Simulation summary

Compound  Case  Functional  Remark  Result
slab model of the orthorhombic Pca21 ZrO2 (001) surface (free-standing, 6 cation layers)  c polar, 53 Å² 1×2 cell, 2 × (OH⁻ on the P+ surface, H⁺ on the P− surface), 2 Nd replacing Zr in the outermost cation layer at P−, 1 oxygen vacancy per cell  one-shot HSE06 on r²SCAN+rVV10 orbitals and geometries  not checked against measurements; sensitive to the arrangement of H; the k-mesh can miss a band edge; 4f levels left out  ionization energy at the positive polar face 7.46 eV; ionization energy (IE) at the face with negative polarization charge 6.72 eV; electron affinity (positive polarization face) 2.21 eV; χ (P⁻ surface) 1.47 eV; calculated band gap Eg (counting any surface states) 5.25 eV
a free-standing (010) film of 6 cation layers cut from polar orthorhombic (Pca21) Hf0.5Zr0.5O2  polar axis c, Hf and Zr in alternate planes, with 2 × (O added as a peroxide) on each face per 27 Å² cell  HSE06 on r²SCAN+rVV10 geometries  not checked against measurements; the k-mesh can miss a band edge  higher of the two faces' vacuum levels minus the valence band edge energy 8.81 eV; ionization energy (IE) on the side with the lower vacuum energy 7.51 eV; χ (face with higher E_vac) 4.69 eV; χ (surface with lower E_vac) 3.39 eV
isolated slab with 6 metal-atom layers built from bulk P21/c HfO2 in the (001) orientation  2×1 cell, bare, 1 Nb on Hf sites and 1 N on O sites per 53 Å² cell, dopants in the middle layers  one-shot HSE06 on r²SCAN+rVV10 orbitals and geometries  not checked against measurements; the k-mesh can miss a band edge  higher of the two faces' vacuum levels minus the valence band edge energy 8.17 eV; ionization energy (IE) on the side with the lower vacuum energy 8.03 eV; χ (face with higher E_vac) 3.60 eV; χ (surface with lower E_vac) 3.46 eV; calculated band gap Eg (counting any surface states) 4.57 eV
free-standing Al2O3(-201) (θ parent phase, C2/m, thickness of 6 cation layers)  indices based on a 11.8 × 2.9 × 5.6 Å unit cell, 2×1 supercell, coverage of 2 HF per 41 Å² on each side  one-shot HSE06 on r²SCAN+rVV10 orbitals and geometries  not checked against measurements; sensitive to the arrangement of H; the k-mesh can miss a band edge  VBM depth below the mean vacuum level of the two faces 7.37 eV; Eea averaged over the two sides 1.24 eV; calculated band gap Eg (counting any surface states) 6.13 eV
slab model of the orthorhombic Pca21 ZrO2 (111) surface (free-standing, 6 cation layers)  polar axis c, with 1 × (OH⁻ added on the positive face and H⁺ added on the negative face), doped with 1 Ge for Zr per 46 Å² cell, dopants in the outermost cation layer at the polarization's negative face  r²SCAN+rVV10  not checked against measurements; includes a lasting rearrangement of the host; sensitive to the arrangement of H; the k-mesh can miss a band edge  ionization energy at the positive polar face 6.52 eV; ionization energy (IE) at the face with negative polarization charge 6.29 eV; electron affinity (positive polarization face) 2.64 eV; χ (P⁻ surface) 2.41 eV; calculated band gap Eg (counting any surface states) 3.88 eV
isolated slab with 6 metal-atom layers built from bulk P21/c ZrO2 in the (111) orientation  bare, Si_Zr doping, 1 per 49 Å² cell, dopants in the topmost cation layer  r²SCAN+rVV10  not checked against measurements; the k-mesh can miss a band edge  IE (dopant-side face) 7.20 eV; ionization energy I of the face farther from the dopants 6.87 eV; surface electron affinity on the side of the slab closer to the dopants 3.23 eV; electron affinity (EA) at the face farther from the dopants 2.90 eV; calculated band gap Eg (counting any surface states) 3.96 eV
isolated slab with 6 metal-atom layers built from bulk P21/c ZrO2 in the (001) orientation  1 Sn_Zr in a bare 2×1 cell of 54 Å², dopants in the first cation layer  one-shot HSE06 on r²SCAN+rVV10 orbitals and geometries  not checked against measurements; the k-mesh can miss a band edge  IE (dopant-side face) 9.06 eV; ionization energy I of the face farther from the dopants 8.79 eV; surface electron affinity on the side of the slab closer to the dopants 4.26 eV; electron affinity (EA) at the face farther from the dopants 3.99 eV; calculated band gap Eg (counting any surface states) 4.80 eV
free-standing α-Al2O3(0001) thin film (corundum, R-3c, 7 cation layers)  Miller-indexed on a 4.8 × 4.8 × 13.0 Å cell, 2×2 surface supercell, no adsorbates, 1 In replacing Al per 78 Å² cell in the outermost cation layer  r²SCAN+rVV10  not checked against measurements; the k-mesh can miss a band edge  IE (dopant-side face) 5.96 eV; ionization energy I of the face farther from the dopants 6.47 eV; surface electron affinity on the side of the slab closer to the dopants 2.84 eV; electron affinity (EA) at the face farther from the dopants 3.35 eV; calculated band gap Eg (counting any surface states) 3.12 eV
free-standing (100) film of 6 cation layers cut from body-centred tetragonal (P42/mnm) GaN  indices based on a 5.5 × 5.5 × 3.2 Å unit cell, 2×1 supercell, coverage of 4 H2O per 35 Å² on each side  r²SCAN+rVV10  not checked against measurements; sensitive to the arrangement of H; the k-mesh can miss a band edge  VBM depth below the mean vacuum level of the two faces 4.52 eV; Eea averaged over the two sides 2.17 eV; calculated band gap Eg (counting any surface states) 2.35 eV
a free-standing (0001) film of 8 cation layers cut from hexagonal (P-3m1) La2O3  indexed on a 3.9 × 3.9 × 6.1 Å cell, bare  r²SCAN+rVV10  the same calculation in HSE06 missed its lab check; the k-mesh can miss a band edge  ionization energy from the bulk VBM averaged over both surfaces 5.66 eV
a free-standing (112) film of 8 cation layers cut from tetragonal (P42/nmc) HfO2  indexed on a 3.6 × 3.6 × 5.2 Å cell, with 1 × (3 O replaced by 2 N) on each face per 36 Å² cell  r²SCAN+rVV10  not checked against measurements; it may have no barrier to the lower form; only metastable; the k-mesh can miss a band edge  VBM depth below the mean vacuum level of the two faces 5.56 eV; Eea averaged over the two sides 1.62 eV
a free-standing (010) film of 6 cation layers cut from polar orthorhombic (Pca21) ZrO2  polar axis c, 2×1 cell, bare, doped with 1 Sr for Zr and 1 O vacancy per 54 Å² cell, dopants in the middle layers  one-shot HSE06 on r²SCAN+rVV10 orbitals and geometries  not checked against measurements; the k-mesh can miss a band edge  higher of the two faces' vacuum levels minus the valence band edge energy 8.76 eV; ionization energy (IE) on the side with the lower vacuum energy 7.57 eV; χ (face with higher E_vac) 4.25 eV; χ (surface with lower E_vac) 3.06 eV; calculated band gap Eg (counting any surface states) 4.51 eV
isolated slab with 6 metal-atom layers built from bulk P21/c Hf0.5Zr0.5O2 in the (-111) orientation  Be-doped on Hf sites, 1 Be and 1 O vacancy per 44 Å² cell, Hf and Zr alternating by plane, bare, dopants in the second cation layer  one-shot HSE06 on r²SCAN+rVV10 orbitals and geometries  not checked against measurements; includes a move of the O vacancy to the surface; the k-mesh can miss a band edge  IE (dopant-side face) 7.28 eV; ionization energy I of the face farther from the dopants 7.57 eV; surface electron affinity on the side of the slab closer to the dopants 2.10 eV; electron affinity (EA) at the face farther from the dopants 2.39 eV; calculated band gap Eg (counting any surface states) 5.18 eV
isolated slab with 6 metal-atom layers built from bulk P21/c ZrO2 in the (-111) orientation  with 2 H2O taken up on each face, doped with 1 Al for Zr and 1 interstitial H per 44 Å² cell, dopants in the outermost cation layer  r²SCAN+rVV10  not checked against measurements; sensitive to the arrangement of H; the k-mesh can miss a band edge  IE (dopant-side face) 6.15 eV; ionization energy I of the face farther from the dopants 6.59 eV; surface electron affinity on the side of the slab closer to the dopants 1.94 eV; electron affinity (EA) at the face farther from the dopants 2.38 eV; calculated band gap Eg (counting any surface states) 4.21 eV
isolated slab of 6 cation layers cleaved from bulk rutile TiO2 (P42/mnm) along the (100) plane  2×2 periodicity, each surface with 1 × (3 O swapped for 2 N) per 54 Å² cell  one-shot HSE06 on r²SCAN+rVV10 orbitals and geometries  not checked against measurements; the k-mesh can miss a band edge  higher of the two faces' vacuum levels minus the valence band edge energy 7.80 eV; ionization energy (IE) on the side with the lower vacuum energy 7.76 eV
slab model of the orthorhombic Pca21 Hf0.5Zr0.5O2 (001) surface (free-standing, 6 cation layers)  P along c, Hf and Zr in alternate planes, 1×2 periodicity, 2 OH⁻ on the positive polar surface and 2 H⁺ on the negative polar surface, doping 2 Sc_Hf and 1 V_O per 53 Å², dopant sites in the top cation layer of the positive polar surface  one-shot HSE06 on r²SCAN+rVV10 orbitals and geometries  not checked against measurements; includes a lasting rearrangement of the host; sensitive to the arrangement of H; the k-mesh can miss a band edge  ionization energy at the positive polar face 7.70 eV; ionization energy (IE) at the face with negative polarization charge 6.39 eV; electron affinity (positive polarization face) 2.62 eV; χ (P⁻ surface) 1.32 eV; calculated band gap Eg (counting any surface states) 5.08 eV
isolated slab with 6 metal-atom layers built from bulk P42/nmc Hf0.5Zr0.5O2 in the (101) orientation  indexed on a 3.6 × 3.6 × 5.2 Å cell, Hf and Zr in alternate planes, with 2 H2O taken up on each face, doped with 1 Ti for Hf per 45 Å² cell, dopants in the outermost cation layer at the face with the higher vacuum level before doping  one-shot HSE06 on r²SCAN+rVV10 orbitals and geometries  not checked against measurements; sensitive to the arrangement of H; the k-mesh can miss a band edge  IE on the side of the slab with the higher vacuum level before doping 7.62 eV; IE on the side of the slab with the lower vacuum level before doping 7.42 eV; electron affinity of the surface that had the higher vacuum level before doping 2.11 eV; EA at the face with the lower vacuum level prior to doping 1.91 eV; calculated band gap Eg (counting any surface states) 5.51 eV
isolated slab of 6 cation layers cleaved from bulk rutile GeO2 (P42/mnm) along the (100) plane  (2×2) surface cell of 51 Å², 5 H2O adsorbed per side  one-shot HSE06 on r²SCAN+rVV10 orbitals and geometries  this method missed its lab check; some molecules are loosely bound and turn easily; sensitive to the arrangement of H; the k-mesh can miss a band edge  ionization energy from the bulk VBM averaged over both surfaces 7.46 eV
free-standing β-Ga2O3 (100) slab (C2/m phase) with 6 cation layers  indexed on a 12.2 × 3.0 × 5.8 Å cell, 2×1 cell, bare, doped with 2 N for O and 1 O vacancy per 35 Å² cell, dopants in the middle layers  r²SCAN+rVV10  not checked against measurements; the k-mesh can miss a band edge  higher of the two faces' vacuum levels minus the valence band edge energy 6.77 eV; ionization energy (IE) on the side with the lower vacuum energy 5.51 eV; χ (face with higher E_vac) 5.60 eV; χ (surface with lower E_vac) 4.34 eV; calculated band gap Eg (counting any surface states) 1.18 eV
a free-standing (111) film of 6 cation layers cut from polar orthorhombic (Pca21) ZrO2  polar axis c, with 1 × (OH⁻ added on the positive face and H⁺ added on the negative face), doped with 1 La for Zr and 1 interstitial H per 46 Å² cell, dopants in the outermost cation layer at the polarization's positive face  r²SCAN+rVV10  not checked against measurements; sensitive to the arrangement of H; the k-mesh can miss a band edge  ionization energy at the positive polar face 6.12 eV; ionization energy (IE) at the face with negative polarization charge 6.30 eV; electron affinity (positive polarization face) 1.84 eV; χ (P⁻ surface) 2.02 eV; calculated band gap Eg (counting any surface states) 4.28 eV
slab model of the orthorhombic Pca21 HfO2 (111) surface (free-standing, 6 cation layers)  polar axis c, with 1 × (OH⁻ added on the positive face and H⁺ added on the negative face), doped with 1 La for Hf and 1 interstitial H per 45 Å² cell, dopants in the outermost cation layer at the polarization's positive face  one-shot HSE06 on r²SCAN+rVV10 orbitals and geometries  not checked against measurements; includes a lasting rearrangement of the host; sensitive to the arrangement of H; the k-mesh can miss a band edge  ionization energy at the positive polar face 6.87 eV; ionization energy (IE) at the face with negative polarization charge 7.05 eV; electron affinity (positive polarization face) 0.89 eV; χ (P⁻ surface) 1.07 eV; calculated band gap Eg (counting any surface states) 5.98 eV
slab model of the orthorhombic Pca21 ZrO2 (100) surface (free-standing, 6 cation layers)  polarization along c, 1×2 supercell of 51 Å², unpassivated, 1 Ta on Zr sites and 1 N on O sites, dopants at the surface cation layer  one-shot HSE06 on r²SCAN+rVV10 orbitals and geometries  not checked against measurements; the k-mesh can miss a band edge  IE (dopant-side face) 7.84 eV; ionization energy I of the face farther from the dopants 8.11 eV; surface electron affinity on the side of the slab closer to the dopants 3.06 eV; electron affinity (EA) at the face farther from the dopants 3.34 eV; calculated band gap Eg (counting any surface states) 4.77 eV
isolated slab with 5 metal-atom layers built from bulk P21/c ZrO2 in the (010) orientation  no adsorbates  HSE06 on r²SCAN+rVV10 geometries  this method missed its lab check; the k-mesh can miss a band edge  ionization energy from the bulk VBM averaged over both surfaces 8.81 eV
a free-standing (111) film of 6 cation layers cut from monoclinic (P21/c) Hf0.5Zr0.5O2  Hf and Zr in alternate planes, bare, doped with 1 Si for Hf per 49 Å² cell, dopants in the second cation layer  one-shot HSE06 on r²SCAN+rVV10 orbitals and geometries  not checked against measurements; the k-mesh can miss a band edge  IE (dopant-side face) 7.62 eV; ionization energy I of the face farther from the dopants 7.65 eV; surface electron affinity on the side of the slab closer to the dopants 2.33 eV; electron affinity (EA) at the face farther from the dopants 2.35 eV; calculated band gap Eg (counting any surface states) 5.30 eV